Task: estimate the DFT-r2SCAN result for Fe2WB2 in Cmmm.
Answer: K0 282 GPa

Task: estimate the DFT-r2SCAN result for Lu2Cu2O5 in Pna21.
Answer: K0 140 GPa

Task: estimate the DFT-r2SCAN result for NbHf in Imma.
Answer: K0 127 GPa

Q: What does r2SCAN+rVV10 give for ordered KIn0.5Ga0.5Sn2 in Cc?
A: The K0 is 38 GPa.

Q: What does DFT-r2SCAN give for AlRh3Fe2 in P-3m1?
A: The K0 is 213 GPa.

Q: What does DFT-r2SCAN give for Li2Y2MgHfZr3N8 in P1?
A: The K0 is 143 GPa.

Task: estimate the r2SCAN+rVV10 result for Hg5CuCsAs4Te4Se8 in I-4.
Answer: K0 27 GPa

Q: What does DFT-r2SCAN give for RbB2PO6 in Pna21?
A: The K0 is 31 GPa.